Simulation summary

Q: What does a mean-field microkinetic model on r²SCAN+rVV10//rev-vdW-DF2 (worse than guessing on published processes) give for thermal ALD of Ru on Ru(0001) from RuH2(PF3)4, then HCHO (doses: 10 Pa for 2 s then 100 Pa for 10 s, with 5 s purges) (remark: this model missed its lab check; no growth of Ru, with solid RuP favoured; that may be false, as this functional puts deposition too far uphill; the precursor alone deposits more if its residues can form a compound; a gap in growth may be false, as a full layer can jam in the model)?
A: The net growth per cycle of ruthenium at a deposition temperature of 400 °C is 0.00 atoms/nm².